MoNbS2Se2 in P3m1, No. 156
functional: r2SCAN+D3(BJ)
remark: doubtful
DOS within ~0.4 eV of EF: 0.369 states/eV per atom